First-principles data

revPBE run on Fe2SbPSe6, nanosheet, +3% biaxial strain in its plane finished: density of states within about 0.2 eV of the Fermi level = 0.731 states/eV per atom, spin polarisation near the Fermi level = -82.27 %, largest spin moment on one atom = 0.850 μB
DFT-PBEsol run on monoclinic Mo2Nb2CN3 (P2/m, monoclinic), -2% uniaxial strain along [010] finished: density of states within about 0.2 eV of the Fermi level = 0.281 states/eV per atom, energy relative to the unstrained cell = 7.033 meV/atom, uniaxial stress, positive in tension = -11.21 GPa
DFT (LDA) run on rhombohedral Nb2Sc2CN3 (R-3m, rhombohedral), -2% biaxial strain in the (0001) plane finished: density of states within about 0.2 eV of the Fermi level = 0.353 states/eV per atom
DFT (LDA) run on AuCu3-type Pb3La, +1% biaxial strain in the (001) plane finished: density of states within about 0.2 eV of the Fermi level = 0.659 states/eV per atom, energy relative to the unstrained cell = 1.090 meV/atom, mean in-plane stress, positive in tension = 0.620 GPa